Calculated properties

According to DFT-HSE06, Ti3V2N4 (space group #12) has a theoretical band gap of 0.0 eV.
At the WC level, Nb4MoGa (space group #124) (lattice parameters set to Hf4MoGa values) shows a density of states within about 0.4 eV of the Fermi level of 1.246 states/eV per atom.
At the HSE06@PBE level, ordered Hf0.5Zr0.5OSe (space group #25) (pressurized to 8 GPa) shows a theoretical smallest direct gap of 1.817 eV.
According to DFT-r2SCAN, NiPt6In (space group P4/mmm) has a density of states within about 0.2 eV of the Fermi level of 1.203 states/eV per atom.
At the r²SCAN+D3(BJ) level, C13H10N4Te5 (space group #5) (ε_biax = -1.5% in the (010) plane) shows a volume of 14 Å³/atom.
At the DFT-HSE06 level, hexagonal SrNiO3 (ε_biax = +0.8% in the (11-20) plane) shows a theoretical band gap of 3.1 eV.
At the DFT-r2SCAN level, Ag5SbS4 (space group #12) (uniaxial [100] strain of -2%) shows a lattice constant a of 15.72 Å, a lattice constant b of 3.951 Å, a lattice constant c of 6.631 Å, a density of 6.525 g/cm³, a mean distance to the nearest neighbour of 2.548 Å and a shortest distance from S to its first shell of neighbours of 2.445 Å. Experimentally, unstrained Ag5SbS4 (stephanite, Cmc21) has a density of 6.25 g/cm³ (specific gravity).
At the Stillinger-Weber (force field) level, HgCd4S5 (space group I-4) shows a shear modulus (Hill average) of 37.69 GPa, a Young's modulus (Hill average) of 94.13 GPa, an elastic constant C11 of 108.0 GPa, an elastic constant C12 of 37.57 GPa, an elastic constant C13 of 41.77 GPa and an elastic constant C33 of 103.9 GPa.
According to PET-OMat-S (machine-learned potential), Al5GaAs5Se (space group P1) has a formation energy of -0.2 eV/atom.
At the PET-OMat-S (machine-learned potential) level, CsPCl6 (space group #216) shows a formation energy of -1.2 eV/atom.
At the PET-OMat-S (machine-learned potential) level, Ba2SrScO6 (space group #225) (remark: without LO-TO splitting) shows a highest zone-center phonon of 607 cm-1.
According to DFT-PBEsol, CsRbPtCl4Br2 (space group #119) has a theoretical band gap of 1.5 eV.